| crystal | space group | method | result |
|---|---|---|---|
| KNaCu$_2$Se$_2$ | #164 | TASK | average electron effective mass 0.17 mₑ |
| L12 TiIr3 | Pm-3m | r2SCAN+rVV10 | calculated electronic band gap 0.00 eV |